Computed values

the Σ13 (431)[-111] symmetric tilt grain boundary in fcc Au / r²SCAN + Landauer transport (remark: this method missed its lab check) / ASR (area-specific resistance) 0.163 fΩ m² / average probability of electron reflection 12.6 % / area-normalized Landauer conductance 0.7771 ×10¹⁵ S/m²
Σ9 (552)/(-1-12)[1-10] asymmetric tilt grain boundary in bcc W / PBEsol + Landauer transport (remark: the same calculation in r2SCAN missed its lab check) / ASR (area-specific resistance) 1.51 fΩ m² / 1 − T̄ for electrons incident from the (552) grain (T̄ = mean transmission probability) 57.8 % / 1 − T̄ for electrons incident from the (-1-12) grain (T̄ = mean transmission probability) 58.2 % / area-normalized Landauer conductance 0.3844 ×10¹⁵ S/m²